Calculated properties

Compound	Symmetry	Method	Energy of formation [eV/atom]	experiment
WRu₂	I4₁/amd	DFT-r2SCAN	0.01	-
orthorhombic CaZrO₃	-	r²SCAN+U	-3.68	formation enthalpy = -1766.9 kJ/mol (perovskite, 298.15 K)
Ta63MoN64	I4/mmm	DFT-r2SCAN	-0.98	-
La3ScAl8	R3m	DFT-r2SCAN	-0.50	-